First-principles data

PtBi2 (I4/mmm), (100) surface, 5.1 Å film | LDA | D(E) averaged from about 0.2 eV below to about 0.2 eV above E$_F$ 0.529 states/eV per atom
AlAu, (100)-cut slab, ~13 Å thick, outermost Al replaced by Tl | GGA-PBE | D(E) averaged from about 0.2 eV below to about 0.2 eV above E$_F$ 0.393 states/eV per atom
body-centered cubic Ta(110), 18.6 Å thick layer | WC | D(E) averaged from about 0.2 eV below to about 0.2 eV above E$_F$ 1.299 states/eV per atom
Bi2Te3-type In$_2$Te$_3$ (R-3m), ultrathin sheet, 1 monolayer | LDA | D(E) averaged from about 0.2 eV below to about 0.2 eV above E$_F$ 0.430 states/eV per atom
B$_2$CTe (P3m1), ultrathin sheet, 1 monolayer | vdW-DF2 (remark: doubtful: differences from other cells or methods may come from unequal k-meshes, smearings or other settings) | D(E) averaged from about 0.2 eV below to about 0.2 eV above E$_F$ 0.245 states/eV per atom
TaSe$_2$ (P6$_3$/mmc) | LDA | D(E) averaged from about 0.2 eV below to about 0.2 eV above E$_F$ 0.793 states/eV per atom
Ni$_2$LaP$_2$(100) (I4/mmm), 6.0 Å thick layer | r²SCAN | D(E) averaged from about 0.2 eV below to about 0.2 eV above E$_F$ 0.773 states/eV per atom
ordered Ta$_{0.5}$Nb$_{0.5}$C(11-20) (P-6m2), 3.7 Å thick layer | GGA-PBE | D(E) averaged from about 0.2 eV below to about 0.2 eV above E$_F$ 0.292 states/eV per atom
hcp Ru | LDA | D(E) averaged from about 0.2 eV below to about 0.2 eV above E$_F$ 0.771 states/eV per atom | average v$_F$ 6.761 10⁵ m/s
Al3Ni (Pm-3m), (111) surface, 13.3 Å film | GGA-PBEsol (remark: doubtful) | D(E) averaged from about 0.2 eV below to about 0.2 eV above E$_F$ 0.382 states/eV per atom
MoP, (10-10)-cut slab, thickness ≈ 8 Å | LDA | D(E) averaged from about 0.2 eV below to about 0.2 eV above E$_F$ 0.662 states/eV per atom
Mn2PdNi, (110) film, about 8 Å thick (on the ordered crystal's own axes), with V for the outermost Mn | GGA-PBEsol | D(E) averaged from about 0.2 eV below to about 0.2 eV above E$_F$ 1.222 states/eV per atom | spin polarisation near the Fermi level 32.11 % | largest single-site spin moment (m$_{max}$) 3.397 Bohr magnetons
Ta$_2$TiN$_3$(001) (I4/mmm), 13.0 Å thick layer | vdW-DF-cx | D(E) averaged from about 0.2 eV below to about 0.2 eV above E$_F$ 0.430 states/eV per atom
ordered Zr$_{0.5}$Ti$_{0.5}$Si (Pmc2$_1$) | PW91 | D(E) averaged from about 0.2 eV below to about 0.2 eV above E$_F$ 0.293 states/eV per atom
Pt$_2$S$_2$SeTe (P3m1) | PBE+D3(BJ) | D(E) averaged from about 0.2 eV below to about 0.2 eV above E$_F$ 0.264 states/eV per atom
ZnAg$_3$ (C2/m) | LDA | D(E) averaged from about 0.2 eV below to about 0.2 eV above E$_F$ 0.246 states/eV per atom | average v$_F$ 11.95 10⁵ m/s